Computed values

With HSE06, we obtain for BaLaZn3In (P3m1) (remark: without LO-TO splitting) a top zone-centre optical mode of 164 1/cm. Calculations on B2 CoFe (Pm$\bar{3}$m) ((110) plane strained biaxially by +1.2%) with r²SCAN+rVV10 yield a calculated E$_{gap}$ of 0.00 eV. Measurements on unstrained CoFe (phase not stated) find a band gap of 0 eV (metallic, no gap).